DFT results

Q: What does r²SCAN give for AlSc2Zn16 (R3m)?
A: The real part of the relative permittivity at 633 nm is 3.1 and the ε_2 at 633 nm is 30.

Q: What does r²SCAN give for BIrNSr (P4/nmm)?
A: The real part of the relative permittivity at 633 nm is 1.1 and the ε_2 at 633 nm is 11.

Task: estimate the r²SCAN result for Ca2NiP (Amm2).
Answer: real part of the relative permittivity at 633 nm 1.4 and ε_2 at 633 nm 11

Q: What does r²SCAN give for Ca4NPd (C2/c)?
A: The real part of the relative permittivity at 633 nm is -1.8 and the ε_2 at 633 nm is 5.3.

Q: What does r²SCAN give for InMg3Ni4 (P4/mmm)?
A: The real part of the relative permittivity at 633 nm is -6.0 and the ε_2 at 633 nm is 11.

Q: What does r2SCAN+rVV10 give for La4C2Br5 (Immm)?
A: The real part of the relative permittivity at 633 nm is 7.4 and the ε_2 at 633 nm is 3.2.

Task: estimate the r2SCAN+rVV10 result for Tl5TaSe6 (C2/m).
Answer: real part of the relative permittivity at 633 nm 8.3 and ε_2 at 633 nm 12

Q: What does r²SCAN give for Ca3MgAl3Ge2 (P-62m)?
A: The real part of the relative permittivity at 633 nm is 0.97 and the ε_2 at 633 nm is 28.